Simulation summary

compound  system  theory  ε_⊥ (normal to the (0001) plane) [%]
wurtzite magnesium telluride  -4.5% biaxial strain in the (0001) plane  DFT-PBEsol  4.063